Calculated properties

Calculations on Mn4Ni4BiSb3 (P-43m) with GGA-PBEsol yield a net spin moment of 1.3 Bohr magnetons per atom.
Calculations on Co2Si (P-62m) with HISS yield a net spin moment of 0.8 Bohr magnetons per atom.
Calculations on CoIn (Pm-3m) with HSE06 yield a net spin moment of 0.9 Bohr magnetons per atom.
With r²SCAN, we obtain for MnGa2 (P4/mmm) a net spin moment of 0.7 Bohr magnetons per atom.
Calculations on Fe2Co3Ge (P-3m1) (uniaxially strained by -1% along [0001]) with HSE06 yield a net spin moment of 1.8 Bohr magnetons per atom.
With HSE06, we obtain for TiAu5 (Cmmm) (under 20 GPa) a net spin moment of 0.2 Bohr magnetons per atom.
Calculations on Ni4Ag (R-3m) with AM05 yield a net spin moment of 0.5 Bohr magnetons per atom.
With PBEsol+SOC, we obtain for Ni5In (P-62m) a net spin moment of 0.2 Bohr magnetons per atom.
Calculations on BaSrRuCdO6 (Cm) with HSE06 yield a net spin moment of 0.2 Bohr magnetons per atom.
With HSE06, we obtain for MnGaGe (P4/nmm) a net spin moment of 1.3 Bohr magnetons per atom. Experimentally, it has a saturation moment per atom of 0.553 μB (Cu2Sb type).
Calculations on V2CoC (R3m) with LDA yield a net spin moment of 0.1 Bohr magnetons per atom.
With DD-r2SCANH, we obtain for GdBr2I (Cmcm) a net spin moment of 1.8 Bohr magnetons per atom.